{"formula": "rock-salt CdS", "sg": "Fm-3m", "case": "+1.5% uniaxial strain along [001]", "xc": "vdW-DF-C09", "lowest optical phonon at the zone centre (negative if imaginary) [cm⁻¹]": 115.9}
{"formula": "Hf₂NbCN", "sg": "R3m", "xc": "GGA-PBEsol", "lowest optical phonon at the zone centre (negative if imaginary) [cm⁻¹]": 101.0, "resistivity from phonons at 300 K (in the basal plane) [μΩ cm]": 60.68, "resistivity from phonons at 300 K (along c) [μΩ cm]": 42.40, "electron-phonon coupling constant λ": 0.324, "electrons' mean free path at 300 K [nm]": 6.158}
{"formula": "TiVAl₂", "sg": "I4/mmm", "xc": "GGA-PBEsol", "lowest optical phonon at the zone centre (negative if imaginary) [cm⁻¹]": 173.8, "resistivity from phonons at 300 K (in the basal plane) [μΩ cm]": 21.74, "resistivity from phonons at 300 K (along c) [μΩ cm]": 23.59, "electron-phonon coupling constant λ": 0.432, "electrons' mean free path at 300 K [nm]": 5.534}
{"formula": "Ag₃TaS₃Se", "sg": "R3m", "xc": "r²SCAN", "lowest optical phonon at the zone centre (negative if imaginary) [cm⁻¹]": 38.55, "mean lattice thermal conductivity at 300 K [W/(m K)]": 1.935, "lattice thermal conductivity across the c axis at 300 K [W/(m K)]": 1.882, "lattice thermal conductivity along the c axis at 300 K [W/(m K)]": 2.043, "mean lattice thermal conductivity at 300 K with a single isotope of each element [W/(m K)]": 1.939}
{"formula": "MoAl₅", "sg": "Amm2", "xc": "EAM (force field)", "lowest optical phonon at the zone centre (negative if imaginary) [cm⁻¹]": 63.04}
{"formula": "ZrSn₂S₃Se₃", "sg": "P3m1", "case": "uniaxial strain ε = -0.75% along [11-20]", "xc": "HSE06+D3(BJ)", "lowest optical phonon at the zone centre (negative if imaginary) [cm⁻¹]": 25.91}
{"formula": "AlB₃NAs₃", "sg": "Pm", "xc": "GFN1-xTB (tight binding)", "lowest optical phonon at the zone centre (negative if imaginary) [cm⁻¹]": 64.87}
{"formula": "KMnS₂", "sg": "I-4m2", "xc": "PET-OMat-S (machine-learned potential)", "remark": "not the ground state", "lowest optical phonon at the zone centre (negative if imaginary) [cm⁻¹]": 95.55}
{"formula": "Si₃C₂", "sg": "Cm", "case": "biaxially strained by -0.8% in the (001) plane", "xc": "MEAM (force field)", "remark": "doubtful: it relaxed to a cell whose proportions differ from the given one's by over 8%", "lowest optical phonon at the zone centre (negative if imaginary) [cm⁻¹]": -115.0}
{"formula": "Mg₂La₂Pd", "sg": "I4/mmm", "xc": "HSE06", "lowest optical phonon at the zone centre (negative if imaginary) [cm⁻¹]": 50.44}
{"formula": "double perovskite Ba₂ScNbO₆", "case": "under 4 GPa pressure", "xc": "GGA-PBEsol", "lowest optical phonon at the zone centre (negative if imaginary) [cm⁻¹]": 80.19, "mean lattice thermal conductivity at 300 K [W/(m K)]": 6.523, "mean lattice thermal conductivity at 300 K with a single isotope of each element [W/(m K)]": 6.539}
{"formula": "La₅Ag", "sg": "P4/mmm", "xc": "HSE12s", "lowest optical phonon at the zone centre (negative if imaginary) [cm⁻¹]": 41.46}